{"compound": "amorphous (ZrO2)0.75(La2O3)0.25", "method": "r²SCAN+rVV10", "remark": "a learned potential made the glass", "mass density [g cm⁻³]": 5.763, "modulus of elasticity [GPa]": 106, "average cation coordination": 6.49, "bond length (mean) [Å]": 2.283, "energy of formation ΔE_f [eV atom⁻¹]": -3.71}
{"compound": "amorphous Ge23Sb29Te9S39 (at.%)", "method": "r²SCAN with HSE06's shift", "remark": "a learned potential made the glass; this method failed a lab check: Tauc gap, between like materials", "theoretical optical gap E_opt from Tauc extrapolation [eV]": 0.833}
{"compound": "amorphous Si50Te50", "method": "r2SCAN", "remark": "a learned potential made the glass", "static k value": 12.2}
{"compound": "amorphous (SiO2)0.65(B2O3)0.117(Na2O)0.11(ZrO2)0.123", "method": "r²SCAN+rVV10", "remark": "a learned potential made the glass", "mass density [g cm⁻³]": 2.535, "modulus of elasticity [GPa]": 54.5, "average cation coordination": 4.22, "bond length (mean) [Å]": 1.833, "energy of formation ΔE_f [eV atom⁻¹]": -2.88}
{"compound": "Zr50Al19B31 glass (at.%)", "method": "r2SCAN", "remark": "a learned potential made the glass", "mass density [g cm⁻³]": 5.440, "average atomic coordination": 11.2, "bond length (mean) [Å]": 2.827, "energy of formation ΔE_f [eV atom⁻¹]": -0.353}
{"compound": "amorphous (PbO)0.625(Bi2O3)0.25(BaO)0.125", "method": "r²SCAN+rVV10", "remark": "a learned potential made the glass", "mass density [g cm⁻³]": 7.870, "modulus of elasticity [GPa]": 31.1, "average cation coordination": 4.34, "bond length (mean) [Å]": 2.336, "energy of formation ΔE_f [eV atom⁻¹]": -1.38}
{"compound": "amorphous (SiO2)0.78(Ta2O5)0.22", "method": "HSE06", "remark": "a learned potential made the glass", "theoretical E_g including tail states [eV]": 5.26}
{"compound": "amorphous Hf0.82Lu0.18O0.764N0.764", "method": "r²SCAN+rVV10", "remark": "a learned potential made the glass", "mass density [g cm⁻³]": 10.01, "modulus of elasticity [GPa]": 162, "average cation coordination": 5.88, "bond length (mean) [Å]": 2.165, "energy of formation ΔE_f [eV atom⁻¹]": -2.71}
{"compound": "amorphous (B2O3)0.61(Al2O3)0.39", "method": "r²SCAN with HSE06's shift", "remark": "a learned potential made the glass", "theoretical optical gap E_opt from Tauc extrapolation [eV]": 6.89, "refractive index at 633 nm": 1.539}
{"compound": "amorphous Ge20In20Se60", "method": "r²SCAN with HSE06's shift", "remark": "a learned potential made the glass", "refractive index at 1550 nm": 2.858}
{"compound": "amorphous Ge27Te59.9Se13.1", "method": "a learned potential", "mass density [g cm⁻³]": 5.102, "number density of atoms [atoms/nm³]": 28.88, "average coordination number Z": 2.65}
{"compound": "amorphous (SiO2)0.718(K2O)0.192(P2O5)0.09", "method": "r²SCAN with HSE06's shift", "remark": "a learned potential made the glass", "theoretical optical gap E_opt from Tauc extrapolation [eV]": 6.58, "refractive index at 633 nm": 1.473}
{"compound": "amorphous N38Si32H30 (mass density 2.581 g cm⁻³)", "method": "r²SCAN+rVV10", "remark": "a learned potential made the glass", "modulus of elasticity [GPa]": 164, "bond length (mean) [Å]": 1.748, "energy of formation ΔE_f [eV atom⁻¹]": -0.709, "hydrostatic pressure [GPa]": 2.9}
{"compound": "amorphous Hf0.67Sc0.28Al0.05O0.734N0.734", "method": "r²SCAN with HSE06's shift", "remark": "a learned potential made the glass", "theoretical optical gap E_opt from Tauc extrapolation [eV]": 3.19, "refractive index at 633 nm": 2.446}
{"compound": "amorphous (SiO2)0.734(B2O3)0.203(P2O5)0.063", "method": "r²SCAN with HSE06's shift", "remark": "a learned potential made the glass", "theoretical optical gap E_opt from Tauc extrapolation [eV]": 7.28, "refractive index at 633 nm": 1.458}
{"compound": "amorphous Ge11Te89 (at.%)", "method": "r²SCAN+rVV10", "remark": "a learned potential made the glass", "mass density [g cm⁻³]": 5.617, "modulus of elasticity [GPa]": 19.0, "average atomic coordination": 2.41, "bond length (mean) [Å]": 2.781, "energy of formation ΔE_f [eV atom⁻¹]": 0.106}
{"compound": "amorphous (SiO2)0.81(B2O3)0.19", "method": "r²SCAN+rVV10", "remark": "a learned potential made the glass", "mass density [g cm⁻³]": 2.133, "modulus of elasticity [GPa]": 51.3, "average cation coordination": 3.67, "bond length (mean) [Å]": 1.554, "energy of formation ΔE_f [eV atom⁻¹]": -2.84}
{"compound": "amorphous Ge22Te28Se25S25 (at.%)", "method": "r²SCAN with HSE06's shift", "remark": "a learned potential made the glass; this method failed a lab check: Tauc gap, between like materials", "theoretical optical gap E_opt from Tauc extrapolation [eV]": 1.24}
{"compound": "amorphous Pb50Ba40Te10 oxide", "method": "r²SCAN with HSE06's shift", "remark": "a learned potential made the glass", "theoretical optical gap E_opt from Tauc extrapolation [eV]": 2.70, "refractive index at 633 nm": 2.193}
{"compound": "amorphous As18Te69Se13 (at.%)", "method": "r²SCAN with HSE06's shift", "remark": "a learned potential made the glass", "refractive index at 1550 nm": 4.493}
{"compound": "amorphous Ge36Te50Se14 (at.%)", "method": "r2SCAN", "remark": "a learned potential made the glass", "static k value": 21.2}
{"compound": "Fe57Co16Ni11P16 glass (at.%)", "method": "r2SCAN", "remark": "a learned potential made the glass", "mass density [g cm⁻³]": 7.526, "average atomic coordination": 12.3, "bond length (mean) [Å]": 2.549, "energy of formation ΔE_f [eV atom⁻¹]": -0.0900}
{"compound": "amorphous Si18Sb26Te42Se14 (at.%)", "method": "r2SCAN", "remark": "a learned potential made the glass", "static k value": 18.9}
{"compound": "amorphous Si6Se94", "method": "r²SCAN with HSE06's shift", "remark": "a learned potential made the glass", "refractive index at 1550 nm": 2.575}